Computed values

- gamma-molybdenum monocarbide, neutral carbon vacancy, Mo-rich case, periodic cell with 36 atoms: r2SCAN energy of formation 1.77 eV